Simulation summary

(0001) surface of β-Si₃N₄ covered by 6.0 NH₂ and 6.0 NH per nm², reaction N-Si(SiCl3)Cl2* + N2H4 → N-Si(SiCl3)Cl(NHNH2)* + HCl (co-reactant's ligand exchange; following N-H* + Si2Cl6 → N-Si(SiCl3)Cl2* + HCl; the grafted Si is bonded to one NH of the surface; SiCl3 = trichlorosilyl), 1.50 nm² cell by ωB97M-V//r2SCAN+rVV10 with a CCSD(T) cluster correction (remark: not checked against measurements) -> binding energy before reaction (negative if bound) -0.73 eV, E(separated products) − E(separated reactants) 0.30 eV, ΔE_rxn from the separated reactants to the adsorbed products, prior to desorption -0.57 eV, energy cost of desorbing the gaseous product from the surface 0.87 eV
aqueous conversion of [Y(C6H5O2)(H2O)6]²⁺ (dodecahedral, singlet, ligand bound by 1 phenolic O and 1 phenolic OH, protonated at coordinated phenolic O) to [Y(C6H5O2)(H2O)5]²⁺ (capped trigonal prismatic, singlet, ligand bound by 1 phenolic O and 1 phenolic OH, protonated at coordinated phenolic O), balanced by liquid water; ligand, in any protonation state: catecholate by ωB97M-V/SMD//B3LYP-D4 with no outer waters (remark: not checked against measurements) -> standard Gibbs energy difference (products − reactants) at 25 °C 6.6 kJ/mol
a free-standing (0001) film of 7 cation layers cut from wurtzite (P63mc) AlN, 2×2 cell, with 3 × (OH⁻ added on the positive face and H⁺ added on the negative face), doped with 1 In for Al per 33 Å² cell, dopants in the outermost cation layer at the polarization's negative face by PBEsol on r2SCAN+rVV10 geometries (remark: not checked against measurements; sensitive to the arrangement of H) -> change in the vacuum level difference across the slab relative to the undoped slab (positively polarised face minus negatively polarised face) 0.01 eV
pristine Pd(111), Cl atom (in Cl3Si; bonded to Si, and to Pd of the surface) of reacted Si2Cl6 (split into Cl3Si (on Pd), 2 × Cl (on Pd) and ClSi (on Pd)), coverage 0.95 per nm² by r2SCAN ΔSCF on r2SCAN+rVV10 geometries (remark: not checked against measurements; other products may be lower) -> Cl 2p3/2 BE shift (after adding the work function of the surface without adsorbates, reference: Cl attached to Si in Si₂Cl₆ vapor) -2.99 eV, Cl 2p3/2 BE shift, initial-state part (adsorbate-free surface WF added, reference: Cl bonded to Si in gas-phase Si₂Cl₆) -0.19 eV, Cl 2p3/2 BE shift due to final-state effects, referenced to Cl bound to Si in Si₂Cl₆ vapor (WF of the adsorbate-free surface added to the BE) -2.80 eV
hydroxylated monoclinic HfO2(001), with 7.6 bridging OH per nm², O atom (bonded to Ru, and to Hf of the surface) of intact adsorbed RuO4, coverage 0.95 per nm² by PBEsol ΔSCF on r2SCAN+rVV10 geometries (remark: its lab check passed, but had no case like this; less sure, as electrons probably drifted into a level that the hole pulls down) -> O 1s core-level binding energy (CLBE, from the surface's pre-adsorption vacuum level, aligned to one measured peak) 537.13 eV, XPS chemical shift of O 1s from the substrate component 1.73 eV
a-Ga-Zn-O (cation ratio Ga:Zn = 1:5), O atom (bonded to 2 Ga and 1 Zn; 2.88 Å from the defect) at an O vacancy (charge +2; the missing O was bonded to 1 Ga and 3 Zn; nearest metals Zn at 2.2 Å, Zn at 2.4 Å, Zn at 2.8 Å, Ga at 2.9 Å and Ga at 3.1 Å) by r2SCAN (remark: such values missed their lab check; a learned potential made the glass; includes a lasting rearrangement of the glass) -> ¹⁷O quadrupole coupling C_Q (eQV_zz/h) 6.57 MHz, asymmetry parameter of the nuclear quadrupole interaction 0.56
α-cristobalite SiO2(101) with 4.9 single silanols per nm², band of the Ta-O stretch of OH bonded to Ta (the lower in wavenumber of 2 such; one mode per cell) at the reacting site before the step Ta-O-H* + HfCl4 → Ta-O-HfCl3* + HCl (earlier: TaCl5 binds at O-H and loses Cl as HCl, then H2O replaces the grafted group's Cl with OH, releasing HCl (four times)), 1.6 nm² cell by rev-vdW-DF2 (remark: not checked against measurements) -> infrared band strength per cell for out-of-plane polarisation 18 km/mol
zinc-blende InAs (space group F-43m), Cr on In's site, charge +1, 2 unpaired electrons, no free-carrier scattering, 1e20 defects/cm³ by HSE06 (partly with r2SCAN force constants) + T-matrix and Boltzmann transport (remark: the same calculation in r2SCAN missed its lab check on dopants that give free carriers; the defect's scattering is probably a little low; leaves out scattering by the defect's spin or reorientation) -> lattice thermal conductivity at 300 K with defect scattering from force-constant changes only 18.1 W/(m·K)
gas-phase reaction Ta(CF3)F4 → Ta(CF3)F3 + F by a collision-limit estimate on r2SCAN-D4//PBE0-D3(BJ) (remark: not checked against measurements) -> upper bound on log10(k∞/s⁻¹) at 200 °C -47.3, upper bound on log10(k∞/s⁻¹) at 300 °C -36.0, upper bound on log10(k∞/s⁻¹) at 400 °C -28.1
TiC (titanium carbide) (space group #225), substitutional Pd impurity at the C site by r2SCAN (remark: not checked against measurements) -> defect formation energy of dissolved Pd, carbon chemical potential from diamond, Pd from its bulk 4.47 eV
wurtzite AlN (space group P63mc), Si on Al's site next to Zr on Al's site, charge +1, spin 1/2, about C1 symmetry, nucleus: Al with 4 N at 1.87 to 1.92 Å, 2.99 Å from the atom with the most spin by HSE06 (remark: the isotropic part lacks core polarization) -> aluminum-27 A-tensor principal value closest to zero 23.7 MHz, aluminum-27 A-tensor principal value ranked second by magnitude 24.6 MHz, largest-magnitude principal value of the ²⁷Al hyperfine tensor 24.9 MHz
AuAl₂ (purple plague) (space group #225), Rh diffusion by exchange with a vacancy, on Al's site, paired with a vacancy of Al by optB86b-vdW on r2SCAN geometries (remark: the same calculation in r2SCAN missed its lab check) -> activation energy of diffusion at a fixed vacancy concentration 0.75 eV